Computed values

Q: What does r2SCAN+SOC give for LaZn4 (space group Cmcm)?
A: The density of states within about 0.4 eV of the Fermi level is 0.558 states/eV per atom.

Q: What does r²SCAN give for a Co dopant on a Mg site in MgZr2N3 (magnesium zirconium nitride) (space group Pnma, No. 62) (1 in 8)?
A: The density of states within about 0.4 eV of the Fermi level is 0.170 states/eV per atom, the spin polarisation near the Fermi level is -4.93 %, the net spin moment of the cell is 2.33 μB and the largest spin moment on one atom is 2.088 μB.